Simulation summary

monoclinic ZnGaInO4 (P2/m), Sn–vacancy complex (Sn_In–V_Ga), ordered cations, ground-state configuration in each charge state
functional: DD-r2SCAN
remark: not checked against measurements
minimum principal component of the elastic dipole tensor, charge state -2, Fermi level at the valence band maximum (positive for expansion): -2.3 eV
elastic dipole P_mid (intermediate eigenvalue, positive for outward expansion of the crystal), charge -2, EF = VBM: 4.6 eV
largest elastic dipole eigenvalue at charge -2, Fermi energy at the valence-band maximum (positive if the lattice expands): 9.6 eV

Ru(0001)-(2×2) with 0.25 ML of O in hcp sites, C atom (in C11H13Hf; bonded to H, 2 C and Hf; one of 10 alike) of reacted HfCp2Me2 (split into C11H13Hf (on O) and CH3 (on Ru)), 0.99 nm⁻² coverage
functional: r2SCAN ΔSCF on r2SCAN+rVV10 geometries
remark: not checked against measurements; other products may be lower
core-level C 1s binding-energy shift (relative to C bonded to H, 2 C and Hf in gaseous HfCp2Me2, after adding the adsorbate-free surface's work function): -0.22 eV
initial-state part of the C 1s shift (relative to C bonded to H, 2 C and Hf in gaseous HfCp2Me2, after adding the adsorbate-free surface's work function): 1.32 eV
final-state (screening) part of the C 1s shift (relative to C bonded to H, 2 C and Hf in gaseous HfCp2Me2, after adding the adsorbate-free surface's work function): -1.54 eV

single Cl2 molecule on a pristine freestanding hexagonal SiO2 bilayer
functional: transition-state theory on r2SCAN+rVV10
remark: not checked against measurements; rough, by a factor of ten or more; no tunnelling
log10 of the permeation rate per pore in s⁻¹ from the gas at 1 bar and 25 °C: -22.7
log₁₀ of the preexponential factor A in s⁻¹ for crossing the membrane, per opening, from gas at 25 °C and 1 bar: 2.7
log10 of the permeation rate per pore in s⁻¹ from the gas at 1 bar and 400 °C: -7.9
log₁₀ of the preexponential factor A in s⁻¹ for crossing the membrane, per opening, from gas at 400 °C and 1 bar: 3.3

cyclo[CCCH(O)CHCHCH]* → cyclo[CCCCH(O)CHCH]* + H* on Mo(321)
functional: harmonic transition-state theory on r2SCAN+rVV10//rev-vdW-DF2
remark: the same calculation in rev-vdW-DF2 missed its lab check on barriers
log10 kf(200 °C) in s⁻¹: 4.4
log10 kf(300 °C) in s⁻¹: 5.9
log10 kf(400 °C) in s⁻¹: 7.0
log10 of the site-normalized backward rate constant in s⁻¹ at unit coverages, 300 °C: 3.9

diamond cubic Si (Fd-3m), Se–vacancy pair (Se_Si–V_Si), q = 0, S = 1, approx. C3v
functional: PBEsol on HSE06 geometries
remark: such values missed their lab check; the ground state is unsure; not corrected for spin contamination
DSS: 593 MHz
absolute value of the rhombic ZFS parameter E (spin-spin part): 0.00 MHz

(0001) surface of β-Si3N4 with NH2 and NH coverages of 6.0 and 6.0 nm⁻², Cl atom (in Cl4Si2; bonded to Si; Cl-Si 2.11 Å; one of 3 alike) of the adsorbed product of the step N-H* + N-Si(SiCl3)Cl2* → (N)2Si(SiCl3)Cl* + HCl (earlier: Si2Cl6 binds at N-H and loses Cl as HCl; SiCl3 = trichlorosilyl), 0.67 nm⁻² coverage
functional: r2SCAN ΔSCF on r2SCAN+rVV10 geometries
remark: its lab check passed, but had no case like this; the product may have lower forms
BE(Cl 2p3/2) relative to E_vac of the surface prior to adsorption (single-line experimental calibration): 203.19 eV

amorphous In-Ga-Zn oxide (In:Ga:Zn = 2:2:1), Zn atom (bonded to 5 O at 2.02 to 2.24 Å), defect-free, quenched sample 1
functional: r2SCAN with semicore states
remark: such values missed their lab check; a learned potential made the glass
C_Q(⁶⁷Zn): 12.0 MHz

(-111)-oriented monoclinic HfO2 after surface hydroxylation (2.3 × 10¹⁴ terminal and 2.3 × 10¹⁴ bridging OH groups/cm²), C atom (bonded to 2 H and 2 C) of intact adsorbed EtCOOH, 0.76 nm⁻² coverage
functional: r2SCAN ΔSCF on r2SCAN+rVV10 geometries
remark: its lab check passed, but had no case like this; at best metastable, as a reacted form is lower
BE(C 1s) relative to E_vac of the surface prior to adsorption (single-line experimental calibration): 290.79 eV

surface-hydroxylated (0001) α-Al2O3 (areal density of bridging OH = 15.3 nm⁻²), C atom (in C10H14IrO4; bonded to H and 2 C; C-C 1.40 Å) of the adsorbed product of the step O-H* + Ir(acac)3 → O-Ir(acac)2* + Hacac, 0.73 nm⁻² coverage
functional: PBEsol ΔSCF on r2SCAN+rVV10 geometries
remark: not checked against measurements; the product may have lower forms
core-level C 1s binding-energy shift (relative to C bonded to H and 2 C in gaseous Ir(acac)3): -0.70 eV

bare TiN(100) vs. amorphous SiO2 (4.1 OH nm⁻²), initial uptake of bis(cyclopentadienyl)dimethylhafnium with no inhibitor, precursor pressure of 10 Pa
functional: transition-state theory on r2SCAN+rVV10 (no better than guessing on published processes)
remark: this method missed its lab check on sticking probabilities; first steps on ideal surfaces, not a film's selectivity; one patch of a glass that a learned potential made; the limits are for a further step that takes 1 s or no time; the slab has a lower form; this approach missed its lab check on selectivity
lower limit of lg(r_TiN(100)/r_SiO2) at 150 °C: -10.2
lower limit of lg(r_TiN(100)/r_SiO2) at 250 °C: -9.4
lower limit of lg(r_TiN(100)/r_SiO2) at 350 °C: -9.6
upper estimate of the log10 relative uptake rate, TiN (100) versus SiO2, at 150 °C: -5.5
upper estimate of the log10 relative uptake rate, TiN (100) versus SiO2, at 250 °C: -5.5
upper estimate of the log10 relative uptake rate, TiN (100) versus SiO2, at 350 °C: -5.2